DFT results

We ran HSE06 hybrid DFT on a nearest-neighbor Ge_{Si}–O_{i} pair in β-silicon nitride (#176) (charge -1, spin 1/2, about C1 symmetry, nucleus: Ge with 4 N at 1.82 to 1.83 Å, part of the defect, 2.71 Å from the atom with the most spin) (remark: this charge is never the stable one; the isotropic part lacks core polarization) and found that its isotropic ⁷³Ge hyperfine coupling a is 0.22 MHz and its axial ⁷³Ge hyperfine coupling b (A∥ = a + 2b) is -0.16 MHz. When the third transition state in the aqueous cleavage of the Si-N bond of Si(NH2)2-NH in the ring Si(NH2)2NH(SiH2NH)2 (a cluster model of silicon nitride) by HF (3 further explicit waters, etchant at 1 mol/L, associative path; at this point: H transfer) is calculated with ωB97M-V/SMD//B3LYP-D4, the Si-N Wiberg bond order (bond to the leaving group) is 0.76, the intrinsic atomic orbital charge on the central Si is 1.77 e and the intrinsic atomic orbital charge on the leaving N is -1.19 e. When a Si atom (bonded to 4 O) of intact adsorbed Si(OEt)4 on bare Ru(0001) surface (surface coverage 0.99 nm⁻²) is calculated with r2SCAN on r2SCAN+rVV10 geometries, the Bader charge of Si (ground state) is 3.19 e. When SiH2(NMe2)2 adsorbed on bare Ir(111) (adsorbed as the whole molecule, 0.98 per square nanometre) is calculated with rev-vdW-DF2 (remark: the same calculation in r2SCAN+rVV10 missed its lab check; at best metastable, as a reacted form is lower in r2SCAN+rVV10), the adsorption energy (negative if bound) is -1.04 eV. We ran RPBE on B_{Si} in cobalt disilicide (CoSi2) (#225) (remark: not checked against measurements) and found that its formation energy relative to that of B's most stable site (extreme Co-rich limit, where a native defect costs no energy) is 0.51 eV, its formation energy relative to that of B's most stable site (extreme Si-rich limit, where a native defect costs no energy) is 1.87 eV and its formation energy relative to that of B's most stable site (chemical potentials midway between their two extremes) is 1.19 eV. We ran HSE06 hybrid DFT on B on Mg's site in rutile MgF2 (P42/mnm) (remark: this method missed its lab check on levels) and found that its emission width at 300 K (hole capture at charge 0) is 1.25 eV. When the gas-phase reaction [MoBr4]2 → 2 MoBr4 is calculated with r2SCAN-D4//PBE0-D3(BJ) (remark: not checked against measurements; a ground state's spin is unsure), the dissociation enthalpy at 298 K is 29.8 kJ/mol. We ran r2SCAN ΔSCF on r2SCAN+rVV10 geometries on an O atom (in HHfI2O; bonded to H and Hf, and to Hf of the surface) of the adsorbed product of the step O-HfI3* + H2O → O-HfI2(OH)* + HI (earlier: HfI4 binds at O-H and loses I as HI) on hydroxylated (-111) surface of monoclinic HfO2 with 2.3 terminal and 2.3 bridging OH groups per nm² (surface coverage 0.76 nm⁻²) (remark: its lab check passed, but had no case like this; the product may have lower forms) and found that its core-level O 1s binding energy (from the vacuum level of the adsorbate-free surface, calibrated to one measured line) is 536.92 eV, its core-level O 1s binding-energy shift (relative to the substrate's own line) is 1.71 eV, its initial-state part of the O 1s shift (relative to the substrate's own line) is 0.79 eV and its final-state (screening) part of the O 1s shift (relative to the substrate's own line) is 0.92 eV.